Task: estimate the r²SCAN result for Ga2Ir3Ti2 (space group R-3m, #166).
Answer: average Bader volume of Ti 9.2 Å³, average Bader volume of Ir 21.3 Å³ and average Bader volume of Ga 13.8 Å³

Task: estimate the r²SCAN result for Ir2TiZr2 (space group Immm, #71).
Answer: average Bader volume of Zr 14.6 Å³, average Bader volume of Ti 11.8 Å³ and average Bader volume of Ir 25.9 Å³